Formula & Space group & Case & Functional & Remark & Result \\
\hline
tetragonal NbRu$_{3}$Si$_{2}$ & P4/mmm & - & DFT (r2SCAN) & - & lattice constant a 2.914 Å; lattice constant c 9.499 Å \\
rhombohedral Co$_{2}$PdNi$_{2}$ & R3m & Li-for-Pd substitution, 25% Li substitution & DFT (PBEsol) & - & lattice constant a 2.501 Å; lattice constant c 30.84 Å; mean distance from the doped site to its 12 nearest neighbours 2.563 Å; change in volume per atom -2.352 % \\
hexagonal ScAg$_{3}$Zn$_{2}$ & P6$_{3}$/mmc & W-for-Sc substitution, 1 of 6 replaced & DFT (r2SCAN) & - & lattice constant a 4.487 Å; lattice constant c 11.67 Å; mean distance from the doped site to its 14 nearest neighbours 2.928 Å; change in volume per atom -1.338 % \\
L10 NiFe & P4/mmm & Pb-for-Ni substitution, 1 of 16 replaced & DFT (r2SCAN) & - & lattice constant a 2.525 Å; lattice constant c 3.627 Å; mean distance from the doped site to its 12 nearest neighbours 2.659 Å; change in volume per atom 3.534 % \\
orthorhombic ordered Sn$_{0.5}$Si$_{0.5}$O$_{2}$ & Cmmm & Ge-for-Si substitution, 1 of 4 replaced & DFT (r2SCAN) & - & lattice constant a 6.297 Å; lattice constant b 6.450 Å; lattice constant c 2.969 Å; mean distance from the doped site to its 6 nearest neighbours 1.911 Å; change in volume per atom 2.029 % \\
C14 Laves phase BaMg$_{2}$ & - & La-for-Ba substitution, 1 of 12 replaced & DFT (r2SCAN) & - & lattice constant a 6.619 Å; lattice constant c 10.51 Å; mean distance from the doped site to its 16 nearest neighbours 3.826 Å; change in volume per atom -1.589 % \\
tetragonal Mn$_{6}$FeCo & P4/mmm & Cr-for-Fe substitution, 1 of 4 replaced & DFT (PBEsol) & doubtful & lattice constant a 4.948 Å; lattice constant c 3.438 Å; mean distance from the doped site to its 12 nearest neighbours 2.487 Å; change in volume per atom 0.607 % \\
Ga3AlBAs5 & Cm & - & DFT (r2SCAN) & - & lattice constant a 12.86 Å; lattice constant b 3.874 Å; lattice constant c 9.530 Å \\